First-principles data

Calculations on LaGaOSe$_2$ (space group Pca2$_1$, No. 29) with DFT-r2SCAN yield an electron Fröhlich coupling constant of 2.25, an electron polaron binding energy E$_p$ of 82 meV, an electron polaron mass of 2.1 m_e, a dimensionless Fröhlich hole–phonon coupling constant of 1.73, a binding energy of the hole polaron of 63 meV and a m* (hole polaron) of 1.1 m_e.
Calculations on CaVO$_2$ (space group R-3m, No. 166) (T = 300 K) with r2SCAN+U yield a median mean free path (MFP) of heat-conducting phonons of 50 nm, a median v$_g$ of heat-carrying phonons of 4.0 km s⁻¹ and a median relaxation time τ of the heat carriers of 11 ps.